First-principles data

reaction Zr(CH3)(Cp)* → Zr(CH3)* + (Cp)* on Al-terminated D023-ZrAl3(110)
functional: RPBE//rev-vdW-DF2
remark: this method puts whole depositions too far uphill
reaction energy (each species adsorbed separately): 1.29 eV

bond-breaking step HCHO* → CH2* + O* on fluorine-precovered rhodium (111), 11.9 F nm⁻², 1.01 nm² cell
functional: optB88-vdW//rev-vdW-DF2
remark: not checked against measurements
reaction energy (each species adsorbed separately): 1.20 eV

otherwise H-terminated Si(111), reaction Br* + H* → HBr(g) (recombinative desorption) at two neighbouring top atoms (Si-Br and Si-H), 1.15 nm² cell
functional: rev-vdW-DF2//r2SCAN+rVV10
remark: not checked against measurements
reaction energy (to the separated products): 3.28 eV
reaction energy (to the adsorbed products, before desorption): 3.05 eV
desorption energy of the gaseous product: 0.23 eV

clean (-111) facet of monoclinic HfO2, reaction SiCl3* → SiCl2* + Cl* (further dissociation; following Si2Cl6 → SiCl3* + SiCl3*; the grafted Si is bonded to one O of the surface; SiCl3 = trichlorosilyl), 1.31 nm² cell
functional: RPBE//r2SCAN+rVV10
remark: not checked against measurements
reaction energy: 0.51 eV
reaction energy (to the product, at the best site found): 0.26 eV